DFT results

formula	space group	method	harmonic average of the effective mass of holes over crystal directions [m0]
BePb3STe3	R3m	mBJ	0.423